First-principles data

| Crystal | Symmetry | System | Method | Largest persistent d-electron local moment in the paramagnet [μB] | Highest instantaneous on-site magnetic moment of the d electrons [μB] | Mass enhancement m*/m |
|---|---|---|---|---|---|---|
| FeCd2 | Cmcm | on the lattice of FeZn2 | PBEsol+DMFT | 1.545 | 2.125 | 3.589 |